Computed values

formula; space group; case; functional; remark; result
MoPtPd; Imm2; (010) surface, 9.8 Å film; HSE06; doubtful: it includes the strain energy of another functional's geometry; surface energy 2.79 J/m²
SrTeO4; I4_1/a; neutral Sr vacancy, 24 atoms per supercell; PBEsol; -; "net spin moment of the cell 1.996 μB; largest spin moment on one atom 0.412 μB"
LaMnSbO6(11-20) surface; P312; 7.7-Å-thick slab; r²SCAN; -; electron affinity 4.72 eV
WCo8; I4/mmm; -; LDA; -; net magnetic moment 0.97 μB per atom
FeCoSi(010) surface; Pnma; 7.4-Å-thick slab; HSE06; -; calculated band gap 0.00 eV
ZrTiO4; P2/c; (010) surface, 10.2 Å film; PBEsol; -; ionization potential 7.94 eV
WRu3CoSi5; P4mm; -; r²SCAN+rVV10; -; formation energy -0.40 eV per atom
Y5ScSb6; C2/m; -; r²SCAN; -; "lattice constant a 7.541 Å; lattice constant b 13.06 Å; lattice constant c 7.547 Å"
Ca3Ag8Ga; Cm; neutral Ag vacancy (site 2 of 4), 36 atoms per supercell; r²SCAN; -; "mean outward shift of the defect site's first shell of neighbours -0.013 Å; largest shift of a host atom 0.126 Å"
SrCa2Zn3; P4/mmm; -; HSE06; -; calculated band gap 0.00 eV
Mo3S3I; R-3; -; PBEsol; -; density of states within about 0.4 eV of the Fermi level 0.473 states/eV per atom
La2Pd2Te; P4/mbm; -; PBEsol; -; density of states within about 0.2 eV of the Fermi level 0.338 states/eV per atom
Fe5Si; P4/mmm; (110) surface, 7.9 Å film; HSEsol; -; work function 4.74 eV
ScSbTe(001) surface; Pnma; 14.5-Å-thick slab; HSE06; -; calculated band gap 0.59 eV
Sr3CaO4; Pm-3m; neutral O vacancy (next to 2 Ca and 4 Sr), vs. pure elements, 32 atoms/cell; PBEsol; -; formation energy 6.45 eV
Ni6In2C; Fm-3m; neutral C vacancy, vs. pure elements, 36 atoms/cell; LDA; doubtful: it includes the strain energy of another functional's geometry; formation energy 0.73 eV